DFT results

formula & space group & theory & remark & net magnetic moment [μB/atom] \\
\hline
orthorhombic ordered Mg$_{0.75}$Zn$_{0.25}$O & Pmn2$_{1}$ & HSE06 & - & 0.00 \\
monoclinic NaAg$_{2}$GaF$_{6}$ & P2$_{1}$/c & r²SCAN & - & 0.00 \\
orthorhombic C4AF & Ima2 & r2SCAN+U & - & 0.00 \\
tetragonal La$_{4}$Pb$_{2}$O & I4/mmm & r²SCAN & - & 0.22 \\
orthorhombic TiTa$_{6}$W$_{5}$ & Amm2 & r²SCAN & - & 0.00 \\
HfBeSi & P63/mmc & r2SCAN+rVV10 & - & 0.00 \\
tetragonal TcCoSi$_{4}$ & I4/mcm & r²SCAN & - & 0.00 \\
scheelite-type rubidium perrhenate & - & r2SCAN+rVV10 & - & 0.00 \\
PbFCl-type lanthanum sulfofluoride & - & r2SCAN+rVV10 & - & 0.00 \\
chalcopyrite BeGeP$_{2}$ & - & HSE06 & - & 0.00 \\
monoclinic ordered Cd$_{0.5}$Zn$_{0.5}$Te$_{0.25}$Se$_{0.75}$ & C2 & r2SCAN+rVV10 & - & 0.00 \\
TbWFe11 & Imm2 & r²SCAN & 4f moments left out & 2.00 \\
tetragonal TaCo$_{2}$Al$_{5}$ & I4/mmm & r²SCAN & - & 0.00 \\
hexagonal Zr$_{3}$GaC$_{2}$ & P6$_{3}$/mmc & r²SCAN & - & 0.00 \\
cubic antiperovskite La$_{3}$AlN & - & r2SCAN+rVV10 & - & 0.00 \\
SrCu2GeSe4 & Ama2 & r²SCAN & - & 0.00 \\